compound & symmetry & theory & atomic volume [Å3/atom] \\
\hline
Y(SeH)Se & Pmn21 & DFT (r2SCAN) & 24 \\
monoclinic Rb2Zn2ThSeS4 & C2/c, No. 15 & DFT (r2SCAN) & 28 \\
V2Ru3Ir3 & P-6m2 & DFT (r2SCAN) & 14 \\
trigonal Mg2VS3 & P-3m1, No. 164 & r2SCAN+rVV10 & 17 \\